First-principles data

crystal & space group & case & method & E$_{vac}$ − E$_F$ [eV] \\
\hline
cobalt gallium germanide Co$_3$Ga$_2$Ge & Cmmm & (110) surface plane, outermost layer Co, subsurface Ga, Co and Ge & r2SCAN & 4.4 \\